Computed values

r²SCAN+rVV10 predicts that tetragonal (P42/nmc) Hf0.5Zr0.5O2 doped with 6.25 at.% Ge (cation basis) (polar-phase (111) in-plane lattice, ε∥ = +3%, this phase in its lowest-energy epitaxial orientation, single quasirandom Hf15Zr15Ge2O64 supercell) (remark: the tetragonal cell is distorted, and is tetragonal only on average) has an average Bader charge per Ge atom of 2.49 e, an average Bader charge per Hf atom of 2.73 e, an average Bader charge per Zr atom of 2.70 e and an average Bader charge per O atom of -1.35 e.